Q: What does optB88-vdW//rev-vdW-DF2 give for the reaction Ru(CH2CHCHCH2)(CO)3(g) + 4 NH3(g) → Ru(s) + 4 HCN(g) + 3 CO(g) + 7 H2(g) (remark: this method missed its lab check, putting depositions too far uphill)?
A: The electronic reaction energy is 10.36 eV, the reaction free energy with each gas at 1 bar (200 °C) is 2.83 eV, the reaction free energy with each gas at 1 bar (300 °C) is 1.62 eV and the reaction free energy with each gas at 1 bar (400 °C) is 0.40 eV.

Q: What does RPBE//rev-vdW-DF2 give for the reaction MoO2(acac)2(g) + 4 HCHO(g) → Mo(s) + 2 C2H2(g) + 10 CO(g) + 9 H2(g) (acac: acetylacetonate) (remark: this method missed its lab check, putting depositions too far uphill)?
A: The electronic reaction energy is 14.52 eV, the reaction free energy with each gas at 1 bar (200 °C) is 1.50 eV, the reaction free energy with each gas at 1 bar (300 °C) is -0.74 eV and the reaction free energy with each gas at 1 bar (400 °C) is -2.98 eV.

Q: What does RPBE//rev-vdW-DF2 give for the reaction Rh(Me-amd)(CO)2(g) + 5/2 O3(g) → Rh(s) + CH3NC(CH3)NCH2(g) + 2 CO2(g) + 5/2 O2(g) + 1/2 H2O(g) (Me-amd: N,N'-dimethylacetamidinate) (remark: this method missed its lab check, putting depositions too far uphill)?
A: The electronic reaction energy is -8.60 eV, the reaction free energy with each gas at 1 bar (200 °C) is -10.15 eV, the reaction free energy with each gas at 1 bar (300 °C) is -10.47 eV and the reaction free energy with each gas at 1 bar (400 °C) is -10.79 eV.

Task: estimate the rev-vdW-DF2 result for the reaction Ni(EtCp)2(g) + 2 SiH4(g) → NiSi2(s) + 2 EtCpH(g) + 3 H2(g) (EtCpH: 1-ethylcyclopentadiene) (remark: this method missed its lab check, putting depositions too far uphill).
Answer: electronic reaction energy -2.35 eV, reaction free energy with each gas at 1 bar (200 °C) -3.37 eV, reaction free energy with each gas at 1 bar (300 °C) -3.58 eV and reaction free energy with each gas at 1 bar (400 °C) -3.81 eV

Q: What does RPBE//rev-vdW-DF2 give for the reaction 6 Al(N(CH3)2)3(g) + 1/2 [ScBr3]2(g) → Al3Sc(s) + 3 AlBr(g) + 18 CH3NCH2(g) + 9 H2(g) (remark: this method missed its lab check, putting depositions too far uphill)?
A: The electronic reaction energy is 25.37 eV, the reaction free energy with each gas at 1 bar (200 °C) is 5.18 eV, the reaction free energy with each gas at 1 bar (300 °C) is 1.66 eV and the reaction free energy with each gas at 1 bar (400 °C) is -1.88 eV.

Task: estimate the r2SCAN+rVV10//rev-vdW-DF2 result for the reaction 2 RuCp2(g) + 3 SiH3N(CH3)2(g) → Ru2Si3(s) + 3 CH3NCH2(g) + 10 C2H2(g) + 6 H2(g) (remark: this method missed its lab check, putting depositions too far uphill).
Answer: electronic reaction energy 23.60 eV, reaction free energy with each gas at 1 bar (200 °C) 11.88 eV, reaction free energy with each gas at 1 bar (300 °C) 9.76 eV and reaction free energy with each gas at 1 bar (400 °C) 7.62 eV

Task: estimate the optB88-vdW//rev-vdW-DF2 result for the reaction MoF6(g) + 7 SiH3Cl(g) → MoSi2(s) + 3/2 SiF4(g) + 7/2 SiCl2(g) + 21/2 H2(g) (remark: this method missed its lab check, putting depositions too far uphill).
Answer: electronic reaction energy -2.91 eV, reaction free energy with each gas at 1 bar (200 °C) -7.43 eV, reaction free energy with each gas at 1 bar (300 °C) -8.26 eV and reaction free energy with each gas at 1 bar (400 °C) -9.11 eV

Q: What does r2SCAN+rVV10//rev-vdW-DF2 give for the reaction 3 RhCp(CO)2(g) + 8 SiH2I2(g) → Rh3Si4(s) + 3 CpH(g) + 4 SiI4(g) + 6 CO(g) + 13/2 H2(g) (remark: this method missed its lab check, putting depositions too far uphill)?
A: The electronic reaction energy is -1.29 eV, the reaction free energy with each gas at 1 bar (200 °C) is -5.96 eV, the reaction free energy with each gas at 1 bar (300 °C) is -6.86 eV and the reaction free energy with each gas at 1 bar (400 °C) is -7.75 eV.

Task: estimate the optB88-vdW//rev-vdW-DF2 result for the reaction Ru(acac)3(g) + 1/2 Si2H6(g) → RuSi(s) + 3 CH3CHO(g) + 3 C2H4(g) + 3 CO(g) (acac: acetylacetonate) (remark: this method missed its lab check, putting depositions too far uphill).
Answer: electronic reaction energy 4.68 eV, reaction free energy with each gas at 1 bar (200 °C) -1.65 eV, reaction free energy with each gas at 1 bar (300 °C) -2.86 eV and reaction free energy with each gas at 1 bar (400 °C) -4.06 eV

Task: estimate the rev-vdW-DF2 result for the reaction 27/4 CoSi2(s) + Co(CO)3(NO)(g) → 1/4 Si3N4(s) + 31/4 CoSi(s) + 2 SiO2(s) + 3 SiC(s) (remark: this method missed its lab check, putting depositions too far uphill).
Answer: electronic reaction energy -16.10 eV, reaction free energy with each gas at 1 bar (200 °C) -14.15 eV, reaction free energy with each gas at 1 bar (300 °C) -13.77 eV and reaction free energy with each gas at 1 bar (400 °C) -13.37 eV

Q: What does RPBE//rev-vdW-DF2 give for the reaction Ir(MeCp)(chd)(g) + 12 NH3(g) → Ir(s) + 12 HCN(g) + 39/2 H2(g) (chd: 1,3-cyclohexadiene) (remark: this method missed its lab check, putting depositions too far uphill)?
A: The electronic reaction energy is 23.39 eV, the reaction free energy with each gas at 1 bar (200 °C) is 6.92 eV, the reaction free energy with each gas at 1 bar (300 °C) is 4.43 eV and the reaction free energy with each gas at 1 bar (400 °C) is 1.89 eV.

Q: What does optB88-vdW//rev-vdW-DF2 give for the reaction Ru(dmpd)2(g) → Ru(s) + 17/2 C(s) + 11/2 CH4(g) (dmpd: 2,4-dimethylpentadienyl) (remark: this method missed its lab check, putting depositions too far uphill)?
A: The electronic reaction energy is -5.76 eV, the reaction free energy with each gas at 1 bar (200 °C) is -8.85 eV, the reaction free energy with each gas at 1 bar (300 °C) is -9.42 eV and the reaction free energy with each gas at 1 bar (400 °C) is -9.97 eV.

Task: estimate the rev-vdW-DF2 result for the reaction TaCp(CO)4(g) + 4 SiH2I2(g) → TaSi2(s) + 2 SiI4(g) + 5/2 C2H4(g) + 4 CO(g) + 3/2 H2(g) (remark: this method missed its lab check, putting depositions too far uphill).
Answer: electronic reaction energy 2.14 eV, reaction free energy with each gas at 1 bar (200 °C) -0.93 eV, reaction free energy with each gas at 1 bar (300 °C) -1.57 eV and reaction free energy with each gas at 1 bar (400 °C) -2.20 eV

Q: What does rev-vdW-DF2 give for the reaction 2 CuAl2(s) + Al(CH3)2Cl(g) → 2/3 Al4C3(s) + 1/3 AlCl3(s) + 2 CuAl(s) + 3 H2(g) (remark: this method missed its lab check, putting depositions too far uphill)?
A: The electronic reaction energy is -0.31 eV, the reaction free energy with each gas at 1 bar (200 °C) is -1.30 eV, the reaction free energy with each gas at 1 bar (300 °C) is -1.39 eV and the reaction free energy with each gas at 1 bar (400 °C) is -1.50 eV.

Q: What does rev-vdW-DF2 give for the reaction of gaseous TiF₄ with 8 SiHCl₃(g) to give solid TiSi₂, 4 SiCl₄(g), 2 SiF₂(g) and 8 HCl(g) (remark: this method missed its lab check, putting depositions too far uphill)?
A: The electronic reaction energy is 8.16 eV, the reaction free energy with each gas at 1 bar (200 °C) is 5.03 eV, the reaction free energy with each gas at 1 bar (300 °C) is 4.43 eV and the reaction free energy with each gas at 1 bar (400 °C) is 3.82 eV.

Q: What does RPBE//rev-vdW-DF2 give for the reaction 52 TiAl(s) + Al(CH3CH(CH2)CH3)3(g) → 53/2 TiAl2(s) + 27/2 TiH2(s) + 12 TiC(s) (remark: this method missed its lab check, putting depositions too far uphill)?
A: The electronic reaction energy is -21.59 eV, the reaction free energy with each gas at 1 bar (200 °C) is -20.26 eV, the reaction free energy with each gas at 1 bar (300 °C) is -19.53 eV and the reaction free energy with each gas at 1 bar (400 °C) is -18.83 eV.

Task: estimate the RPBE//rev-vdW-DF2 result for the reaction 2 Ni(tmeda)Cl2(g) + 8 SiHCl3(g) → Ni2Si(s) + 2 tmeda(g) + 7 SiCl4(g) + 4 H2(g) (tmeda: tetramethylethylenediamine) (remark: this method missed its lab check, putting depositions too far uphill).
Answer: electronic reaction energy -3.04 eV, reaction free energy with each gas at 1 bar (200 °C) -4.82 eV, reaction free energy with each gas at 1 bar (300 °C) -5.11 eV and reaction free energy with each gas at 1 bar (400 °C) -5.41 eV

Q: What does rev-vdW-DF2 give for the reaction 2 Ir(EtCp)(cod)(g) + 9 Al(N(CH3)2)3(g) → Ir2Al9(s) + 27 CH3NCH2(g) + 15 C2H4(g) + 9/2 H2(g) (cod: 1,5-cyclooctadiene) (remark: this method missed its lab check, putting depositions too far uphill)?
A: The electronic reaction energy is 37.94 eV, the reaction free energy with each gas at 1 bar (200 °C) is 5.87 eV, the reaction free energy with each gas at 1 bar (300 °C) is 0.05 eV and the reaction free energy with each gas at 1 bar (400 °C) is -5.77 eV.

Task: estimate the r2SCAN+rVV10//rev-vdW-DF2 result for the reaction RhCp(CO)2(g) + 2 Al(C2H5)3(g) → RhAl(s) + AlCp(g) + 6 C2H4(g) + 2 CO(g) + 3 H2(g) (remark: this method missed its lab check, putting depositions too far uphill).
Answer: electronic reaction energy 6.07 eV, reaction free energy with each gas at 1 bar (200 °C) -0.47 eV, reaction free energy with each gas at 1 bar (300 °C) -1.63 eV and reaction free energy with each gas at 1 bar (400 °C) -2.77 eV

Task: estimate the optB88-vdW//rev-vdW-DF2 result for the reaction TiCl4(g) + 5/2 [AlI3]2(g) + 7/2 H2(g) → TiAl(s) + 4 AlClI2(g) + 7 HI(g) (remark: this method missed its lab check, putting depositions too far uphill).
Answer: electronic reaction energy 9.38 eV, reaction free energy with each gas at 1 bar (200 °C) 5.88 eV, reaction free energy with each gas at 1 bar (300 °C) 5.23 eV and reaction free energy with each gas at 1 bar (400 °C) 4.59 eV

Q: What does optB88-vdW//rev-vdW-DF2 give for the reaction Al(CH3)3(g) + RuO4(g) → RuAl(s) + 3/2 C2H6(g) + 2 O2(g) (remark: this method missed its lab check, putting depositions too far uphill)?
A: The electronic reaction energy is 1.40 eV, the reaction free energy with each gas at 1 bar (200 °C) is 0.80 eV, the reaction free energy with each gas at 1 bar (300 °C) is 0.65 eV and the reaction free energy with each gas at 1 bar (400 °C) is 0.52 eV.

Q: What does RPBE//rev-vdW-DF2 give for the reaction NbH3Cp2(g) + 8 SiH3Cl(g) → NbSi2(s) + 2 cyclo[CH(SiH3)CHCHCHCH](g) + 4 SiCl2(g) + 21/2 H2(g) (remark: this method missed its lab check, putting depositions too far uphill)?
A: The electronic reaction energy is 4.65 eV, the reaction free energy with each gas at 1 bar (200 °C) is -0.31 eV, the reaction free energy with each gas at 1 bar (300 °C) is -1.24 eV and the reaction free energy with each gas at 1 bar (400 °C) is -2.17 eV.